First-principles data

r²SCAN+SOC gives Ge2MgSrZn2(11-20) (space group P-3m1) (thickness t = 6.4 Å) (remark: doubtful: it includes the strain energy of another functional's geometry) a surface energy of 0.83 J/m2.
r²SCAN predicts that a sheet of ScIBr (space group P21/m) (1 layer) has a work function of 3.28 eV.
r²SCAN predicts that a neutral Ni vacancy (site 3 of 3) in NbNi7 (space group P-6m2) (24-atom cell) has a mean outward shift of the defect site's first shell of neighbours of -0.024 Å and a largest shift of a host atom of 0.127 Å.
optB88-vdW predicts that GaMg3Ni2 (space group Fd-3m) has a density of states within about 0.4 eV of the Fermi level of 0.452 states/eV per atom.
GGA-PBEsol gives a neutral native O interstitial in CaNbO7Si2 (space group C2) (33-atom supercell, referenced to the pure elements) a formation energy of -3.61 eV.
GGA-PBEsol gives GaAlBAs3 (space group Cm) a longitudinal speed of sound in a polycrystal of 5.783 km/s, a transverse speed of sound in a polycrystal of 3.395 km/s and an elastic Debye temperature of 417.3 K.
MS-B86bl predicts that Se on the Te site (3-fold site) in Cr4Te8V (space group P-3m1) (substituted fraction x = 1/16) has a density of states within about 0.4 eV of the Fermi level of 0.420 states/eV per atom, a spin polarisation near the Fermi level of 60.53 %, a net spin moment of the cell of 26.88 μB and a largest spin moment on one atom of 3.291 μB.
GGA-PBEsol predicts that Pb on the Sc site in BaSc2Te4 (space group Cmcm) (substituted fraction x = 1/8) (remark: doubtful: it relaxed to a cell whose proportions differ from the given one's by over 8%) has a substitution energy of 2.90 eV.
HSE06 predicts that Ga4Mg5Zn(110) (space group P4/mmm) (thickness t = 7.0 Å) has a calculated band gap of 0.00 eV.
HISS+SOC gives the (010) surface of Cd3S2Te (space group Fdd2) (12.8 Å film) a calculated smallest direct gap of 2.405 eV.
GGA-PBEsol predicts that Au substituting for Fe in FeRh6Pt (space group P4/mmm) (1 in 4) has a lattice constant a of 5.361 Å, a lattice constant c of 3.795 Å, a mean distance from the doped site to its 12 nearest neighbours of 2.724 Å and a change in volume per atom of 1.180 %.
In experiments on PbS (Fm-3m), a = 5.935 Å. r²SCAN+rVV10 predicts that galena (PbS) (space group Fm-3m) has a lattice constant a of 5.946 Å.